Simulation summary

At the HSE06@PBE level, a two-dimensional crystal of bismuth bromide BiBr3 (space group C2/m) (2L) shows a calculated Eg (direct) of 3.654 eV.
According to GGA-PBEsol, Al2Ga2P3As (space group Cm) has a highest Γ-point phonon frequency of the simulation cell of 433.3 cm^-1 and a formation energy referenced to the Cm phases of Ga4P3As and Al4P3As of 6.783 meV atom⁻¹.
According to PBE+D3(BJ), WMoS2Se2 (space group P3m1) has a cell length a of 3.214 angstrom and a unit cell dimension c of 12.45 angstrom.
At the r²SCAN+D3(BJ) level, the As_Se defect (site 1 of 3) in In3GaTeSe3 (space group P3m1) (sublattice concentration 1/12) (remark: doubtful) shows a ΔE_sub of 1.25 eV.
According to PBE+D3(BJ), SrCaSbI(110) (space group P4/mmm) (16.5 Å thin film) (remark: doubtful: it includes the strain energy of another functional's geometry) has an E_surf of 0.40 J m⁻².
According to RPBE, intermetallic Ni3Al4(001) (space group C2/m) (4.5 Å thin film) (remark: doubtful: it includes the strain energy of another functional's geometry) has an E_surf of 1.46 J m⁻².
At the PET-OMat-S (machine-learned potential) level, the B_Si defect (4-fold site) in Sn2GeSi3N8 (space group Imm2) (sublattice concentration 1/6) shows a ΔE_sub of 2.41 eV.
At the WC level, the N_Ge defect in Ge (6.25% N doping) (remark: doubtful: the moment doesn't fit the electron count, so bands are partly filled on this k-mesh) shows a cell spin magnetic moment of 0.557 μ_B and a maximum spin magnetic moment on a single atom of 0.105 μ_B.
According to PET-OMAD-S+D3(BJ) (machine-learned potential), the (110) facet of magnesium cadmium telluride MgCdTe2 (space group I-42d) (4.6 Å thin film) has an E_surf of 0.46 J m⁻².
According to GGA-PBEsol, the Ba_Sr defect in Sr2Sc2CAs2 (space group P-6m2) (sublattice concentration 1/8) has a density of electronic states g(E) within roughly 0.4 eV on either side of the Fermi level of 0.397 states/eV per atom.
At the GGA-PBE level, Al6P3Sb2As(100) (space group C2) (6.1 Å thin film) shows an E_surf of 0.66 J m⁻².
According to GGA-PBEsol, a neutral Ca vacancy in Li2Ca (space group Fd-3m) (24-atom cell, Li-rich) has a formation enthalpy of 0.94 eV.
According to AM05, a neutral Hg vacancy in stannite Cu2HgSiTe4 (space group I-42m) (32-atom cell, from the pure elements) (remark: doubtful: it includes the strain energy of another functional's geometry) has a formation enthalpy of 1.13 eV.
According to PBE+U, a two-dimensional crystal of vanadium fluoride VF4 has a maximum spin magnetic moment on a single atom of 1.003 μ_B.
At the GGA-PBE level, the Zn_Ni defect in intermetallic FeCoNi (space group I4mm) (20% Zn doping) shows a density of electronic states g(E) within roughly 0.4 eV on either side of the Fermi level of 1.060 states/eV per atom, a spin polarization near the Fermi level of -54.88 %, a cell spin magnetic moment of 22.73 μ_B and a maximum spin magnetic moment on a single atom of 2.567 μ_B.
At the r²SCAN level, C40 CrSi2 (space group P6222) shows a cell length a of 4.366 angstrom, a unit cell dimension c of 6.316 angstrom, a mass density of 5.167 g cm⁻³, a ⟨dNN⟩ of 2.453 angstrom and a shortest interatomic distance d_min of 2.452 angstrom. Measurements on it find a = 4.43, c = 6.365 Å (C40 (CrSi2 type)) and a density of 4910 kg/m³ (C40).